| Formula | Case | Method | Remark | Thermochemical reaction threshold ΔE(0 K) [eV] |
|---|---|---|---|---|
| gas-phase dissociative electron attachment e⁻ + Ge(OH)(OiPr) → Ge(OiPr)⁻ + OH | - | ωB97M-V//ωB97X-D3(BJ) | not checked against measurements | 3.87 |
| gas-phase ion-pair formation e⁻ + TaCl4(OiPr) → TaCl4⁻ + OiPr⁺ (rearranged) + e⁻ | - | PBE0-D3(BJ)//ωB97X-D3(BJ) | not checked against measurements; a ground state's spin is unsure | 7.95 |
| the gas-phase dissociative ionization e⁻ + MoOS → MoO + S⁺ + 2 e⁻ | - | B2GP-PLYP-D3(BJ)//ωB97X-D3(BJ) | not checked against measurements | 15.27 |
| the gas-phase ion-pair formation e⁻ + Rh(hfac)(cod) → Rh(hfac)⁻ + cod⁺ + e⁻ | cod: 1,5-cyclooctadiene, hfac: hexafluoroacetylacetonato | B2GP-PLYP-D3(BJ)//ωB97X-D3(BJ) | not checked against measurements; the double hybrid and the other functionals disagree | 11.33 |
| e + BH(OH) → OH + BH+ + 2e (dissociative ionization, gas phase) | - | CCSD(T)//ωB97X-D3(BJ) | not checked against measurements | 15.23 |
| ionizing electron–Ge(SiH3)4 collision producing Ge(SiH3)3 + SiH3⁺ + 2e in the gas phase | - | CCSD(T)//ωB97X-D3(BJ) | not checked against measurements | 11.09 |
| gas-phase ion-pair formation e⁻ + GeMe(vinyl) → Ge(vinyl)⁺ + CH3⁻ + e⁻ | - | ωB97M-V//ωB97X-D3(BJ) | not checked against measurements | 9.47 |
| gas-phase dissociative electron attachment e⁻ + Mo(CO)3(PMe3) → Mo(CO)3⁻ + PMe3 | - | PBE0-D3(BJ)//ωB97X-D3(BJ) | not checked against measurements | 0.58 |